Simulation summary

* silicon, Si_i center, charge +1, spin 1/2, about C3v symmetry, nucleus: Si with 4 Si at 2.35 to 2.39 Å, 5.19 Å from the atom with the most spin: PBEsol on HSE06 geometries (remark: this charge is never the stable one; rough, as it's sensitive to the k-mesh; the isotropic part lacks core polarization) isotropic hyperfine interaction with the ²⁹Si nucleus -4.90 MHz, anisotropic ²⁹Si hyperfine constant b (A∥ = a + 2b) -1.25 MHz